isolated Sn(ads) at step B (triangular microfacet) of Cu(111) was studied in transition-state theory on PBEsol with r2SCAN+rVV10's prefactor (remark: the same calculation in r2SCAN+rVV10 missed its lab check on barriers; only a scale, as the barrier is under 3 kT), where its terrace diffusion hop rate per path at 25 °C equals 2e+11 s⁻¹, its terrace diffusion hop rate per path at 100 °C equals 2.9e+11 s⁻¹, its terrace diffusion hop rate per path at 250 °C equals 4.3e+11 s⁻¹ and its terrace diffusion hop rate per path at 400 °C equals 5.3e+11 s⁻¹.
Within binary-encounter-Bethe (BEB) theory on G0W0 levels//ωB97X-D3(BJ), gaseous Sn(OtBu)2 (name: bis(tert-butoxo)tin) (remark: not checked against measurements) is found to have a σ_ion (total, electron impact, 70 eV) of 31.5 Å², a σ_ion (total, electron impact, 100 eV) of 30.6 Å², a σ_ion (total, electron impact, 200 eV) of 24.2 Å², a σ_ion (total, electron impact, 500 eV) of 14.1 Å² and a σ_ion (total, electron impact, 1000 eV) of 8.55 Å².